First-principles data

D88 Zr5Si3, Ru_Zr center (8-fold site), Ru doping level: 10% by HSE06 → DOS near EF (about ±0.4 eV) 0.391 states/eV per atom
Ru5Ni3 (P3m1, no. 156), Cu_Ru center (site 2 of 5), Cu doping level: 5% by r2SCAN (remark: doubtful: the cells may be in different spin or electronic states, so their differences needn't come from the stated change) → DOS near EF (about ±0.4 eV) 1.115 states/eV per atom
Co2Ni2GeSi3 (Pm, no. 6), Pt_Co center (10-fold site), 1/8 substitution by LDA → DOS near EF (about ±0.4 eV) 0.343 states/eV per atom
La2NiPtSn (Pm) by r2SCAN+rVV10 → DOS near EF (about ±0.4 eV) 0.672 states/eV per atom
A15 Cr3Rh, Ru_Rh center, 1/8 substitution by HSE06 → DOS near EF (about ±0.4 eV) 0.916 states/eV per atom
Ni6AlTe2 (Cm, no. 8), neutral V_Al center, periodic cell with 36 atoms by PBEsol → DOS near EF (about ±0.4 eV) 0.966 states/eV per atom
Sc2Mn3ZnCd3 (Cm) by PBEsol → DOS near EF (about ±0.4 eV) 0.822 states/eV per atom, formation energy referenced to the Fmmm phases of Sc2Mn3Zn4 and Sc2Mn3Cd4 2.321 meV/atom
LiBa3Ru2O9 (P-3m1), neutral Ba vacancy (site 1 of 2), 30-atom cell by r2SCAN → DOS near EF (about ±0.4 eV) 0.577 states/eV per atom
CaCu8As4 (I4/m), neutral Cu interstitial, 26-atom cell by vdW-DF2 → DOS near EF (about ±0.4 eV) 0.273 states/eV per atom
La5Ir2Sn (Fmmm) by r2SCAN → DOS near EF (about ±0.4 eV) 0.903 states/eV per atom
A15 Ti3Pt, In_Ti center, 1/24 substitution by OFR2 → DOS near EF (about ±0.4 eV) 1.157 states/eV per atom
FeGa5 (I4/mcm, no. 140) by BEEF-vdW → DOS near EF (about ±0.4 eV) 0.557 states/eV per atom, spin polarization near the Fermi level -36.44 %, largest local magnetic moment (spin contribution) 1.169 μ_B
Hf2MoN3 (P-6m2) by SG4 → DOS near EF (about ±0.4 eV) 0.537 states/eV per atom
Ti3Pd4 (R-3) by vdW-DF3-opt1 → DOS near EF (about ±0.4 eV) 1.100 states/eV per atom
Ta4Nb2Mo (Cmmm, no. 65) by r2SCAN → DOS near EF (about ±0.4 eV) 0.890 states/eV per atom, formation energy referenced to the P6/mmm phases of Ta4Nb3 and Ta4Mo3 -6.750 meV/atom
RuCu3Al8 (Pm-3m), Pd substituting for Cu, 1 in 6 by rev-vdW-DF2 → DOS near EF (about ±0.4 eV) 0.418 states/eV per atom
BaNb4O6 (P4/mmm, no. 123), Pb_Nb center (5-fold site), Pb doping level: 25% by r2SCAN → DOS near EF (about ±0.4 eV) 0.134 states/eV per atom
Zr2CoZn (P4/mmm, no. 123), Al_Zn center, 1/8 substitution by PBEsol → DOS near EF (about ±0.4 eV) 0.752 states/eV per atom, total spin magnetic moment of the cell 0.000 μ_B, largest local magnetic moment (spin contribution) 0.938 μ_B
Cr5P4 (I4/m, no. 87), Fe_Cr center (12-fold site), 1/15 substitution by PBEsol → DOS near EF (about ±0.4 eV) 0.625 states/eV per atom, spin polarization near the Fermi level -7.70 %, total spin magnetic moment of the cell 0.785 μ_B, largest local magnetic moment (spin contribution) 1.534 μ_B
Au3Ag5In4 (P3m1, no. 156), neutral V_In center (site 3 of 4), periodic cell with 48 atoms by vdW-DF3-opt1 → DOS near EF (about ±0.4 eV) 0.305 states/eV per atom
delafossite PtCoO2, Ag_Pt center, Ag doping level: 25% by r2SCAN → DOS near EF (about ±0.4 eV) 0.189 states/eV per atom
BiSbTe3 (C2/m), P substituting for Te (next to 4 Te), 16.7% P by r2SCAN (remark: doubtful: it relaxed to a cell whose proportions differ from the given one's by over 8%) → DOS near EF (about ±0.4 eV) 0.300 states/eV per atom
La2Pd3CuAl4 (P-4m2, no. 115), neutral Al_Pd center (4-fold site), periodic cell with 30 atoms by r2SCAN → DOS near EF (about ±0.4 eV) 0.631 states/eV per atom
Ca2Cu4GaSi3 (P-4m2), neutral Si vacancy (4-fold site), 30-atom cell by HISS → DOS near EF (about ±0.4 eV) 0.335 states/eV per atom